Computed values

[r²SCAN+rVV10] P21/c Hf0.5Zr0.5O2 with 6.25% of the cations replaced by La, charge-balanced by O vacancies at 1.56% site concentration, clamped to the polar phase's (001) plane at +2% biaxial strain, in its own lowest orientation, one quasi-random Hf15Zr15La2O63 cell: mean Bader charge of La = 2.14 e, mean Bader charge of Hf = 2.72 e, mean Bader charge of Zr = 2.68 e, mean Bader charge of O = -1.35 e
[r²SCAN+rVV10] La,Ce-codoped m-ZrO2 (P21/c), 12.5% La and 6.25% Ce per cation site, compensating V_O on 3.12% of O sites, stress-free, one quasi-random Zr26La4Ce2O62 cell: mean Bader charge of La = 2.15 e, mean Bader charge of Zr = 2.67 e, mean Bader charge of Ce = 2.38 e, mean Bader charge of O = -1.33 e
[r²SCAN+rVV10] P21/c ZrO2 with 6.25% of the cations replaced by La, charge-balanced by O vacancies at 1.56% site concentration, clamped to the polar phase's (001) plane at +3% biaxial strain, in its own lowest orientation, one quasi-random Zr30La2O63 cell: mean Bader charge of La = 2.14 e, mean Bader charge of Zr = 2.68 e, mean Bader charge of O = -1.34 e